When SiBr3N(CH3)2 adsorbed on Si-terminated ZrSi2(021) (axes c < a < b) is calculated with optB88-vdW//rev-vdW-DF2 (remark: the same calculation in rev-vdW-DF2 missed its lab check), the adsorption energy ΔE$_{ads}$ (exothermic negative) is -0.91 eV and the formation energy against CH$_{4}$(g), NH$_{3}$(g), SiH$_{4}$(g), HBr(g) and H$_{2}$(g) is -1.99 eV. We ran HSE06-D3(BJ)//r²SCAN+rVV10 on the etch step (*N)2SiF2 + H(g) → (*N)SiF2• + *NH (H• breaking the Si-N back bond, from the N side; once the site has reacted with 1 HF) on amorphous Si3N4 with 4.3 F and 4.3 NH per nm² (at a site with one Si that starts bonded to F at 1.58, F at 1.58, N at 1.72 and N at 1.74 Å, whose 1.74 Å bond breaks, 1.16 nm² cell) (remark: not checked against measurements; its edge-sharing tetrahedra may be unusually reactive; one patch of a glass that a learned potential made; one site of one small amorphous model; the surface is metastable, as it has a lower form) and found that its reaction energy from separated reactants to product is -0.37 eV.